Simulation summary

Calculations on a neutral N interstitial defect in Ba3Ge2Te6 (#139) (vs. pure elements, 33 atoms/cell) with PBEsol yield a defect formation energy of 1.49 eV.
With PET-OMat-S (machine-learned potential), we obtain for a neutral He interstitial defect in AgPd7 (#225) (Pd-rich case, periodic cell with 32 atoms) a defect formation energy of 1.98 eV.